DFT results

reaction Ru(CH2CHCH2)2(cod)(g) + 28 H2O(g) → Ru(s) + 14 CO2(g) + 39 H2(g), cod: 1,5-cyclooctadiene by rev-vdW-DF2 (remark: this method missed its lab check, putting depositions too far uphill) => electronic contribution to the reaction energy 13.17 eV, reaction free energy at 200 °C with each gas at 1 bar -6.50 eV, reaction free energy at 300 °C with each gas at 1 bar -9.15 eV, reaction free energy at 400 °C with each gas at 1 bar -11.91 eV